Computed values

- silver indium selenide(11-20) (R3m), film thickness 8.6 Å: DFT-PBEsol EA 4.8 eV
- ScHf4N5 (R-3m), neutral point defect V_Hf (site 1 of 2), 30-atom supercell, referenced to the pure elements: DFT-HSE06 (remark: doubtful: it includes the strain energy of another functional's geometry) E_form 1.9 eV
- Ge3Si5 (P2/m), point defect P_Si (site 3 of 5), 1/20 substitution: DFT-PBEsol ΔE_sub 0.2 eV
- La5YAs6 (C2/m), (010) surface, 19.3 Å film: DFT (LDA) (remark: doubtful: it includes the strain energy of another functional's geometry) surface energy 1.3 J m-2
- Mg5Cu (P-62m): rVV10 DOS within ~0.2 eV of EF 0.291 states/eV per atom
- Zn3Ta2O8 (C2/c), point defect Au_Zn (site 2 of 2), 1/6 substitution: DFT-HSE06 lattice constant a 8.835 Å, unit-cell edge length b 8.560 Å, unit cell dimension c 9.719 Å, average distance from the dopant site to its 4 nearest neighbors 2.193 Å, relative change in mean atomic volume 2.716 %
- Sc2HfN2 (R-3m): r2SCAN+SOC DOS within ~0.4 eV of EF 0.527 states/eV per atom
- TiMo3Se8 (Pmm2), point defect As_Se (site 3 of 4), 1/16 substitution: rMS-RPBEl (remark: doubtful: it includes the strain energy of another functional's geometry) ΔE_sub 1.4 eV
- B1 silver bromide, neutral point defect V_Br, periodic cell with 32 atoms: DFT-r2SCAN average outward breathing displacement of the defect's nearest neighbours -0.830 Å, max. displacement of host atoms 0.830 Å
- TiNi4P2 (P4_2/mnm): PBEsol+DMFT calculated electronic band gap 0.0 eV
- cobalt antimonate(10-11) (P-31m), film thickness 9.4 Å: DFT-HSE06 (remark: not the ground state) EA 5.3 eV
- PdNi4, (110)-oriented film, parent-cubic {210} orientation, with a thickness of about 8 Å: PBEsol+DMFT largest persistent d-electron local moment in the paramagnet 0.856 Bohr magnetons, largest unscreened (instantaneous) d-shell local moment 1.041 Bohr magnetons, quasiparticle mass renormalization 3.366
- SrLa3Zn2 (P4/mmm), point defect Al_Zn, 1/8 substitution: BEEF-vdW DOS within ~0.4 eV of EF 1.229 states/eV per atom
- tetradymite-type Sb2SeTe2, point defect As_Sb, dopant: As, 3.85%: HSE06+D3 lattice constant a 4.165 Å, unit cell dimension c 30.11 Å, average distance from the dopant site to its 6 nearest neighbors 2.901 Å, relative change in mean atomic volume -0.751 %
- MgLa2GeO6 (R-3), H substituting for O, 1 in 18: DFT-r2SCAN ΔE_sub 6.3 eV
- Pt7Ag5 (C2/m), (001) surface, 6.9 Å film: DFT-r2SCAN DOS within ~0.2 eV of EF 0.723 states/eV per atom